Calculated properties

According to r2SCAN on r2SCAN+rVV10 geometries, a free-standing (001) slab of polar orthorhombic (Pca21) Hf$_{0.5}$Zr$_{0.5}$O$_{2}$ with 4 cation layers (polar c axis, layer-by-layer Hf/Zr ordering, 2 adsorbed H$_{2}$O per face per 26 Å² surface unit cell) (remark: not checked against measurements; includes the effect of the field from its faces' net charge; it may have no barrier to the lower form; only metastable) has a slab energy in excess of the bulk crystal and free H$_{2}$O at 0 K, divided by the total area of both surfaces of -0.016 J/m^2 and a total energy referenced to the bulk monoclinic (P21/c) crystal and isolated H$_{2}$O molecules at T = 0 K of 48.6 meV per cation.